Computed values

Formula; Case; Method; Remark; Result
TiN(111)/Hf0.5Zr0.5O2 (orthorhombic)/TiN(111) + 5.6 O/nm²; "added Cl atom (bonded to 3 Ti at 2.45 to 2.50 Å and 2 Hf at 2.57 to 2.62 Å; 1.5 Å into the orthorhombic Hf0.5Zr0.5O2 from the electrode's outer plane that the polarization points towards) at interstitial Cl (1.5 Å into the orthorhombic Hf0.5Zr0.5O2 from the electrode's outer plane that the polarization points towards) in a stack"; r²SCAN ΔSCF; "atoms' shifts narrowly missed their lab check; one small model of the interface; the oxide has a head-to-head domain wall; includes a wider rearrangement of the stack; atoms move off their sites; the oxide's binding energies are probably too high"; Cl 2p3/2 core-electron binding energy (CEBE) from the Fermi level, with one-line calibration to experiment 201.60 eV
dimerized Si(100) (2×1) fully covered by OH/H pairs, one per dimer, with the OH groups in line along one side of the row; "Cl atom (bonded to Nb; Cl-Nb 2.33 Å; one of 4 alike) of intact adsorbed NbCl5, areal coverage of 0.85 per square nanometer"; HSE06 ΔSCF on r²SCAN+rVV10 geometries; "its lab check passed, but had no case like this; the surface is metastable, as it has a lower form; less sure, as electrons probably drifted into a level that the hole pulls down"; E_B(Cl 2p3/2) (adsorbate-free surface E_vac = 0, calibrated to one experimental line) 203.43 eV